{"formula": "a-InGaZnO4 at a low density of 5.53 g/cm³", "case": "In atom (bonded to 6 O; 3.83 Å from the defect) at interstitial H (charge -1; as a hydroxyl; nearest metals In at 2.5 Å, Ga at 2.6 Å, In at 2.8 Å, In at 2.8 Å and Zn at 2.9 Å)", "xc": "DFT-r2SCAN", "remark": "such values missed their lab check, which had only other elements; a learned potential made the glass; it may ionize in a larger cell; metals trap two of the electrons, and in HSE06 such forms are almost never as stable as charge +1", "¹¹⁵In NMR quadrupolar coupling parameter C_Q [MHz]": -182, "η (EFG)": 0.10}